First-principles data

Q: What does r2SCAN give for monoclinic Ag2CdS3SiTe in Cm?
A: The density is 4.97 g/cm³, the energy above competing phases is 72 meV/atom and the cohesive energy is 3.29 eV/atom.